Simulation summary

r2SCAN meta-GGA predicts that rhombohedral La3YTi4O14 (R-3m) has a bulk modulus K of 192 GPa. r2SCAN+U with 3 eV on V predicts that tetragonal Mg4VO5(0 0 1) (I4/m) (on: cation, u: V 3) has a ΔE_ads(CO) at a metal/metalloid cation site of -0.85 eV, a ΔE_ads(H2O) at a metal/metalloid cation site of -0.66 eV and an adsorption energy difference (CO minus H2O) at a metal or metalloid cation site of -0.19 eV. band alignment in G0W0 (on r2SCAN's bands) gives the (100) surface of β-PbO (Pbcm) an IP (G0W0) of 5.84 eV, an electron affinity from one-shot GW of 2.75 eV, a hole barrier height from Si (G0W0, most stable facet) of -0.09 eV, a lowest carrier injection barrier from silicon in single-shot GW of -0.09 eV and a G₀W₀ quasiparticle conduction-band discontinuity at the lowest-energy face with respect to Si of 1.86 eV. r2SCAN meta-GGA gives D022 titanium trialuminide(1 1 0) a work function φ of 4.18 eV. r2SCAN meta-GGA gives rhombohedral Zr2Nb2C3 (R-3m) a magnetic moment of 0.00 μB per atom. r2SCAN meta-GGA predicts that hexagonal ScHf7B16 (P6/mmm) (no spin) has a formation energy from the elements of -1.08 eV per atom. r2SCAN+rVV10 predicts that rhombohedral ordered Ga0.2Al0.8Sb (R3m) has an elastic shear modulus of 33 GPa and a Young's modulus of 82 GPa. r2SCAN meta-GGA predicts that cubic HoIr(2 2 1) (Pm-3m) has a specific surface energy of 1.77 J/m^2.